First-principles data

According to PBEsol, monoclinic Si3C2Ge (space group P21, no. 4) has a volume of 13.1 Å³/atom. At the MACE-MPA-0+D3(BJ) (machine-learned potential) level, Zn2Sn2Sb3P (space group P1) shows a volume of 28.5 Å³/atom. At the PBEsol level, tetragonal ZnCdO2 (space group P4/mmm, no. 123) shows a volume of 11.6 Å³/atom. At the PET-MAD-S 1.6 (machine-learned potential) level, PbCdHgZn3Se6 (space group Cm) shows a volume of 26.2 Å³/atom.